Calculated properties

Task: estimate the hybrid DFT (HSE06) result for interstitial O in 4H-SiC in P63mc (4H polytype, charge -1, spin 1/2, about Cs symmetry, nucleus: C with 4 Si at 1.86 to 1.87 Å, 1.86 Å from the atom with the most spin, mean of 2 alike) (remark: this charge is never the stable one; probably depends on the cell's size).
Answer: ¹³C hyperfine tensor eigenvalue with the smallest absolute value 31.6 MHz, principal ¹³C hyperfine coupling constant of intermediate magnitude 32.1 MHz, principal ¹³C hyperfine coupling constant of largest magnitude 34.3 MHz and core contribution to A_iso(¹³C) 0.88 MHz

Q: What does r²SCAN+rVV10//rev-vdW-DF2 give for the decomposition of surface-bound CH2CHCC to surface-bound CHCHCC and hydrogen adatom on Mo(111) (remark: not checked against measurements)?
A: The reaction energy with each species adsorbed separately is -0.33 eV.

Q: What does r²SCAN+rVV10 give for one Cl2 molecule in SiO2 in the amorphous state (at the bottleneck of one simulation cell, within a ring of 9 Si and 9 O, centered 2.46 Å from the nearest atom of the unperturbed glass, shortest contact Cl···O 2.85 Å) (remark: not checked against measurements; a learned potential made the glass)?
A: The E_TS − E_gas for permeation (TS: highest point of the easiest path through the glass, gas: free-gas reference state) is 0.17 eV, the overall diffusion barrier along the optimal minimum-energy path (MEP) through the glass, referenced to the lowest-energy site is 0.75 eV and the zero-point vibrational energy correction to the permeation barrier height is 0.03 eV.

Task: estimate the r²SCAN-D4//ωB97X-D3(BJ) result for the gas-phase DEA pathway of SnCl3(OAc) with SnCl3⁻ as the ionic fragment and OAc as the neutral fragment (remark: not checked against measurements).
Answer: thermodynamic threshold energy at 0 K -0.73 eV

Q: What does rev-vdW-DF2 give for the reaction ZrBr4* → ZrBr3* + Br* on Si-terminated ZrSi2(021) (axes c < a < b) (remark: this method puts whole depositions too far uphill)?
A: The reaction energy with each species adsorbed separately is -0.87 eV.

Task: estimate the B2GP-PLYP-D3(BJ)//ωB97X-D3(BJ) result for fragmentation of a free LaCl molecule into La⁺ + Cl⁻ by inelastic electron scattering (remark: not checked against measurements; a ground state's spin is unsure; an atom's spin-orbit lowering may be too small).
Answer: thermodynamic threshold energy at 0 K 7.25 eV

Q: What does transition-state theory on RPBE with r²SCAN+rVV10's prefactor give for a single Si_ad on clean NiSi(010) (standard Pnma setting, b shorter than a and c) (remark: the same calculation in r2SCAN+rVV10 missed its lab check on barriers; the thin slab distorts; the surface is metastable, as it has a lower form)?
A: The rate constant k_hop(25 °C) per path, easiest direction is 0.00016 s⁻¹, the rate constant k_hop(100 °C) per path, easiest direction is 0.35 s⁻¹, the rate constant k_hop(250 °C) per path, easiest direction is 2200 s⁻¹ and the rate constant k_hop(400 °C) per path, easiest direction is 290000 s⁻¹.

Q: What does r²SCAN-D4/SMD//B3LYP-D4 give for Si–O bond cleavage in Si(OH)3-OSiH3 (a cluster model of SiO2) by HF2⁻ in aqueous solution (2 additional explicit H₂O, etchant at 1 mol L⁻¹, associative reaction path) (remark: this method missed its lab check; the change with temperature is unreliable)?
A: The per-bond log10 TST rate (rate in s⁻¹) for 1 M etchant at T = 80 °C is 5.4.